trigonal NbVBr6 in P-31m by rev-vdW-DF2 -> volume 27.9 Å³/atom
Na2AgTlF6 in R3, -3% biaxial strain in the (11-20) plane by B3LYP -> calculated minimum vertical band gap 3.074 eV
orthorhombic Ni7Ge in Pmm2 by MACE-MPA-0 (machine-learned potential) -> Voigt–Reuss–Hill shear modulus 66.40 GPa, Young's modulus E in the Hill approximation 178.1 GPa, Poisson's ratio νH in the Hill approximation 0.341, polycrystalline longitudinal sound velocity 5.528 km/s, shear sound speed (polycrystalline) 2.713 km/s, elastic-constant Debye temperature TD 406.3 K
MnCd2Bi3S6 in C2/m by MACE-MPA-0 (machine-learned potential) (remark: not the ground state) -> formation energy per atom -0.32 eV per atom
tetragonal ZrCdAl2 in P4/mmm by DFT (LDA) -> formation energy per atom -0.43 eV per atom
rhombohedral GaBPAs in R3m, +2.4% biaxial strain parallel to (0001), zero out-of-plane strain by PET-MAD-S 1.6 (machine-learned potential) -> lowest zone-centre optic mode frequency (negative when imaginary) 106.4 1/cm
trigonal Zr2Au4Cd3 in P-3m1 by HSEsol -> calculated band gap 0.00 eV
monoclinic WNi2 in C2/m by RPA@r²SCAN -> formation energy per atom 0.07 eV per atom